Computed values

Calculations on monoclinic RhNaRb2I2Br4 in No. 12 with TASK (remark: doubtful) yield a hole effective mass (harmonic mean over directions) of 3.584 m₀.

Calculations on monoclinic Al2Co2Si in No. 12 with N12 yield an average volume per atom of 12.6 A^3/atom.

With LDA (VWN), we obtain for rhombohedral Ta3N2 in No. 167 a calculated band gap of 0.00 eV.

With r2SCAN+rVV10, we obtain for MgVI4 in R-3m (remark: doubtful: it includes the strain energy of another functional's geometry) a formation energy per atom of -1.31 eV per atom.